When a neutral V(Al) center in trigonal Ti3AlN4 in No. 156 (32-atom cell) is calculated with GGA-PBEsol, the density of states within about 0.4 eV of the Fermi energy is 0.427 states/eV per atom.
When trigonal SnSi5C4Ge2 in No. 156 is calculated with GGA-PBEsol, the density of states within about 0.4 eV of the Fermi energy is 0.186 states/eV per atom.